Simulation summary

According to r²SCAN+rVV10, one Re atom on substrate-free monolayer 1H-WS<sub>2</sub> with an isolated O_S point defect in the top S sublayer (adsorption geometry, approach from the underside) (remark: this method missed its lab check) has a height above the mid-plane of the sheet of -2.82 Å. According to r²SCAN+rVV10, a single F atom on free-standing single-layer 1H-WS<sub>2</sub> with a monovacancy in the upper S plane (final site for approach from below) has a height above the sheet's mid-plane of -2.98 Å, a q<sub>Bader</sub>(F) of -0.62 e, a μ_F (PAW sphere) of 0.01 μB, a minimum F(guest)–S(sheet) distance of 1.66 Å, a maximum displacement d<sub>max</sub> of any atom in the sheet of 0.33 Å and a total spin magnetic moment of 1 μB. According to r²SCAN+rVV10, an Li adatom on monolayer 1H-MoS<sub>2</sub> (free-standing, one S vacancy in the upper face) under 6% biaxial tension (at the energy maximum along the penetration reaction coordinate) has a height above the mid-plane of the sheet of 0.00 Å, a q<sub>Bader</sub>(Li) of 0.84 e, a Hirshfeld magnetic moment of Li of 0.00 μB, a total magnetic moment of 1 μB, a nearest-neighbour Li–S distance of 2.08 Å and a nearest-neighbour Li–Mo distance of 2.37 Å. According to r²SCAN+rVV10, one Mg atom on unsupported 1T-PtSe<sub>2</sub> monolayer with one missing Pt atom (adsorption geometry, approach from the underside) (remark: this method missed its lab check) has a height above the mid-plane of the sheet of -1.31 Å. According to r²SCAN+rVV10, single Pb atom on freestanding monolayer 1H-WSe<sub>2</sub> with one W and three adjacent Se atoms removed from the upper face (at the energy maximum along the penetration reaction coordinate) has a height above the mid-plane of the sheet of -0.86 Å, a q<sub>Bader</sub>(Pb) of 0.46 e, a Hirshfeld magnetic moment of Pb of 0.00 μB, a total magnetic moment of 0.0 μB, a nearest-neighbour Pb–Se distance of 2.67 Å and a nearest-neighbour Pb–W distance of 2.82 Å. At the r²SCAN+rVV10 level, one Se atom on free-standing monolayer h-BN with a 21.8° tilt grain boundary of pentagons and heptagons containing B–B bonds (at the permeation transition state, relaxed defect with two inequivalent sides, one labeled upper) (remark: bonds of the sheet break open) shows a height above the sheet's mid-plane of 0.26 Å, a q<sub>Bader</sub>(Se) of -1.06 e, a μ_Se (PAW sphere) of 0.00 μB, a minimum Se(guest)–B(sheet) distance of 1.91 Å, a maximum displacement d<sub>max</sub> of any atom in the sheet of 2.61 Å and a sheet deformation energy of 9.12 eV.